Simulation summary

simple cubic arsenic
functional: r²SCAN+D3(BJ)
density of states within about 0.4 eV of the Fermi energy: 0.387 states/eV per atom

Sr₂HfRuO₆ in P4/mcc, No. 124, under biaxial strain of +2.4% in the (001) plane
functional: GGA-PBE
remark: doubtful: the run may have ended in a false, metastable or unconverged electronic or spin state
density of states within about 0.4 eV of the Fermi energy: 0.374 states/eV per atom
spin polarization near the Fermi level: -19.36 %
maximum local spin moment: 0.664 μ_B
E(ε) − E(0): 18.36 meV per atom
average in-plane stress (σ$_{xx}$ + σ$_{yy}$)/2 (tensile > 0): 6.616 GPa